Calculated properties

DFT-r2SCAN run on Al4Co2CuNi (P4mm), Pd replacing Ni, 1 of 4 replaced finished: D(E) averaged from about 0.4 eV below to about 0.4 eV above E_F = 0.335 states/eV per atom, degree of spin polarisation around E_F = 17.57 %, total spin magnetic moment of the cell = 3.27 μB, maximum spin magnetic moment on a single atom = 0.606 μB
SG4 run on Ag2Mg4PdSn (R-3m), neutral vacancy on the Ag sublattice, 32-atom host supercell finished: D(E) averaged from about 0.4 eV below to about 0.4 eV above E_F = 0.301 states/eV per atom